r2SCAN+rVV10 gives the 193Ir Mössbauer spectrum of Sr3Ca2Ir [C2/c] an Ir isomer shift δ (vs. Ir metal) of 2.76 mm/s, a quadrupole splitting ΔEQ of Ir of -0.63 mm/s, a principal EFG component Vzz at the Ir site of -4.05 ×10²¹ V/m² and an Ir quadrupolar asymmetry parameter ηQ of 0.08.

r2SCAN predicts that TiAuGa [Immm] has a magnitude of e²qQ/h at the Au site of 210 MHz and an Au NQR frequency ν_NQR (highest line) of 108 MHz.

r2SCAN+SOC predicts that LaCrRuP2 [I-4m2] has an orbital moment of Cr for c-axis magnetisation of 0.007 Bohr magnetons, an orbital moment of Ru for c-axis magnetisation of 0.007 Bohr magnetons and an orbital moment of Cr for a-axis magnetisation of 0.008 Bohr magnetons.

r2SCAN with HSE06 band edges predicts that a vacancy on the vanadium sublattice in Mg2V2O7 (magnesium pyrovanadate) [P-1] (site 2i at 0.46 0.15 0.36, in the growth that favours it most) has a defect formation energy with EF halfway between the VBM and CBM of 5.34 eV.